DFT results

According to PET-OMat-S (machine-learned potential), MgGeSi2P4 (space group I-4) has a C11 of 115.8 GPa, a C12 of 59.32 GPa, a C13 of 44.84 GPa, a C33 of 52.27 GPa and a C44 of 23.84 GPa. At the MACE-MPA-0 (machine-learned potential) level, tetragonal HfO2 shows a C11 of 351.7 GPa, a C12 of 242.3 GPa, a C13 of 42.92 GPa, a C33 of 264.2 GPa and a C44 of -9.80 GPa. At the DFT-PBE level, In4N3Sb (space group P3m1, No. 156) (remark: doubtful: the cell is unstable against strain in DFT) shows a C11 of 119.3 GPa, a C12 of 54.30 GPa, a C13 of 13.80 GPa, a C33 of 32.02 GPa and a C44 of -18.51 GPa. According to SevenNet-l3i5 (machine-learned potential), In2NiTa (space group I4/mmm, No. 139) has a C11 of 122.0 GPa, a C12 of 157.0 GPa, a C13 of 100.8 GPa, a C33 of 182.6 GPa and a C44 of 30.21 GPa. At the DFT-r2SCAN level, KLiO6Ta2 (space group R3, No. 146) (remark: doubtful: the cell is unstable against strain in DFT) shows a C11 of 170.4 GPa, a C12 of 17.88 GPa, a C13 of 34.01 GPa, a C33 of 224.4 GPa and a C44 of -106.9 GPa. According to PET-OMAD-S (machine-learned potential), AgGa (space group Pm-3m) has a C11 of 63.21 GPa, a C12 of 87.40 GPa and a C44 of 3.73 GPa. At the SevenNet-l3i5 (machine-learned potential) level, AlBi3Sc2 (space group P-6m2, No. 187) shows a C11 of 56.18 GPa, a C12 of 37.14 GPa, a C13 of 43.22 GPa, a C33 of 59.04 GPa and a C44 of -7.09 GPa. At the MACE-MPA-0 (machine-learned potential) level, Au3GaMg3Sb (space group R3m, No. 160) shows a C11 of 49.94 GPa, a C12 of 91.79 GPa, a C13 of 30.08 GPa, a C33 of 66.29 GPa and a C44 of -47.39 GPa. At the PET-MAD-S 1.6 (machine-learned potential) level, AuHfPd4Zn2 (space group R-3m, No. 166) shows a C11 of 185.8 GPa, a C12 of 132.9 GPa, a C13 of 95.62 GPa, a C33 of 197.9 GPa and a C44 of 15.21 GPa. According to revPBE+D3(BJ), As2STe2 (space group R3m, No. 160) has a C11 of 26.56 GPa, a C12 of 126.8 GPa, a C13 of 43.58 GPa, a C33 of 81.70 GPa and a C44 of 63.25 GPa. According to PET-OMat-S (machine-learned potential), CaIn (space group Pm-3m, No. 221) has a C11 of 28.07 GPa, a C12 of 34.44 GPa and a C44 of 34.09 GPa. According to PET-MAD-S 1.6 (machine-learned potential), HgPb2Se3 (space group P-3m1, No. 164) (remark: doubtful: the cell is unstable against strain in DFT) has a C11 of 56.25 GPa, a C12 of 62.05 GPa, a C13 of 41.22 GPa, a C33 of 73.59 GPa and a C44 of -7.78 GPa. According to PET-OMat-S (machine-learned potential), S4SiZr (space group R-3m, No. 166) has a C11 of 83.78 GPa, a C12 of 112.6 GPa, a C13 of 60.05 GPa, a C33 of 80.30 GPa and a C44 of 24.39 GPa. At the MACE-MPA-0 (machine-learned potential) level, GaPTi (space group P-62m, No. 189) shows a C11 of 116.1 GPa, a C12 of 136.0 GPa, a C13 of 90.45 GPa, a C33 of 199.0 GPa and a C44 of 24.15 GPa. According to SevenNet-0 (machine-learned potential), LaO3Sc (space group P3m1, No. 156) (remark: doubtful: the cell is unstable against strain in DFT) has a C11 of 148.1 GPa, a C12 of 146.9 GPa, a C13 of 52.18 GPa, a C33 of 96.04 GPa and a C44 of 42.15 GPa. At the MACE-MPA-0 (machine-learned potential) level, Ni4Cu3Sn7 (space group P3m1) shows a C11 of 41.18 GPa, a C12 of 55.33 GPa, a C13 of 50.78 GPa, a C33 of 77.16 GPa and a C44 of 7.60 GPa.